Simulation summary

the study of adsorption in HSE06 (starting from r2SCAN's structures) predicts that the (0001) Ni9Sn4Te8 surface (P63/mmc) has a HSE06 adsorption energy of COOH of -0.77 eV, a HSE06 adsorption energy of HCOO of -0.98 eV and a HSE06 adsorption energy difference (COOH minus HCOO) of 0.21 eV.

the study of adsorption in HSE06 (starting from r2SCAN's structures) gives the (1 1 0) Ni2AlSi surface (Fm-3m) a HSE06 adsorption energy of COOH of -1.14 eV, a HSE06 adsorption energy of HCOO of -1.67 eV and a HSE06 adsorption energy difference (COOH minus HCOO) of 0.53 eV.

the study of adsorption in HSE06 (starting from r2SCAN's structures) predicts that the (0001) Lu3Hf13AsTe31 surface (P3m1) has a HSE06 adsorption energy of COOH of -0.77 eV.